DFT results

free pair of neutral vanadium and platinum atoms, best candidate found for the electronic ground state; scalar-relativistic r2SCAN; energy of the next electron configuration found above the lowest (2 Å apart) 0.24 eV
Al2O3(0001) (α phase, clean surface), Si atom (bonded to 2 H and 2 Cl) of intact adsorbed SiH2Cl2, adsorbed at a surface density of 0.73 × 10¹⁴ per cm²; r2SCAN ΔSCF on r2SCAN+rVV10 geometries (remark: its lab check passed, but had no case like this; at best metastable, as a reacted form is lower); core-level Si 2p3/2 binding energy (from the vacuum level of the adsorbate-free surface, calibrated to one measured line) 108.60 eV
gas-phase reaction In(OMe)3 + NH3 → In(NH2)(OMe)2 + MeOH; ωB97M-V//PBE0-D3(BJ) in PySCF (remark: not checked against measurements; the saddle lies below the separated products; the reactants first form a complex; the barrier from the reactants' complex may be much higher); activation enthalpy at 298 K (one step, from separated reactants) -43.8 kJ/mol
a free-standing (100) film of 6 cation layers cut from rutile (P42/mnm) TiO2, 2×2 cell, with 3 HF taken up on each face per 54 Å² cell; LDA on r2SCAN+rVV10 geometries (remark: not checked against measurements; these methods wrongly put other TiO2 phases below rutile); energy relative to the bulk rutile (P42/mnm) phase and free HF at 0 K -106.7 meV per cation
a-Si3N4 with 4.3 NH2/nm² and 4.3 NH/nm², tetrakis(tert-butoxo)hafnium adsorbed on a full inhibitor layer of acetic acid (bound by AcOH + NH2* → C2H3O2* + NH3; 4.3 per nm²), less one molecule per cell,, cell footprint 1.16 nm², gas pressure set to 10 Pa; transition-state theory on r2SCAN+rVV10 (remark: not checked against measurements; crowded by its periodic images; one patch of a glass that a learned potential made; the slab has a lower form; with estimated vibrations); log10 of the equilibrium fractional coverage by the intact molecule, ignoring reactions (250 °C) -8.6
gaseous LuBr3, name: lutetium tribromide; ωB97M-V without VV10//ωB97X-D3(BJ); dipole moment 0.00 D
a-In-Ga-Zn-O (In:Ga:Zn = 3:2:1) containing an H_i defect, q = +1, hydroxyl site: O coordinated by In (2.20 Å), In (2.21 Å), next O 1.71 Å away from H; r2SCAN (remark: a learned potential made the glass; this method's wavenumbers just missed their lab check); harmonic O-H stretch wavenumber 3031 cm-1; O-H bond length 1.002 Å; Bader charge of H 0.61 e
dissociative (e,2e) reaction of gas-phase TaOBr2 leading to neutral TaOBr and the Br⁺ ion; PBE0-D3(BJ)//ωB97X-D3(BJ) (remark: not checked against measurements; a ground state's spin is unsure); thermochemical threshold energy at 0 K 16.29 eV
HCO* dissociation to CH* + O* on the CoSi2(110) surface exposing both Co and Si; optB88-vdW//rev-vdW-DF2 (remark: the same calculation in rev-vdW-DF2 missed its lab check); activation barrier from the adsorbed reactant 0.46 eV
Cu2SnTe3 (space group Imm2, #44), at the r2SCAN equilibrium geometry, lattice constants ordered a < c < b; r2SCAN + Boltzmann transport with a constant mean free path (remark: this method missed its lab check; without dispersion, so weakly bound layers or chains may lie too far apart; its Fermi surface is small, so slight doping could change this greatly; it has a gap, or nearly one, in some functional, so may be no metal; the bands' parts of the mean Hall coefficient nearly cancel, so unequal scattering could change even its sign; so anisotropic that a polycrystal's value can lie far from the mean); apparent carrier density from the size of the mean Hall coefficient at 295 K 0.178 ×10²² cm⁻³; Hall mobility at 295 K per nm of mean free path 1.44 cm²/(V s)
transition state of the gas-phase ligand exchange Cu(iPr-amd) + Al(CH3)2Cl → CuCl + Al(iPr-amd)(CH3)2, singlet path, step 2 of 2; iPr-amd: N,N'-diisopropylacetamidinate; ωB97X-D3(BJ); magnitude of the imaginary frequency 57 cm-1; Cu-Al distance (additional bond between the two reactants) 2.57 Å; Cu-Al Mayer bond order (additional bond between the two reactants) 0.19; total Hirshfeld charge on the first reactant's atoms 0.40 e
bare NiSi(010), in the setting Pnma, whose b is the shortest axis, surface Si atom (bonded to 4 Ni and Si, and to Si of the adsorbate; 0.2 Å above the adsorbate-free surface's top heavy atom) beside reacted SiMe3Cl (split into C3H9Si (on Si) and Cl (on Si)), coverage 0.89 per nm²; r2SCAN on r2SCAN+rVV10 geometries (remark: the thin slab distorts; the surface is metastable, as it has a lower form; other products may be lower); Bader charge of Si (ground state) 0.05 e; Bader charge of Si (with the core hole, counting its charge) -0.84 e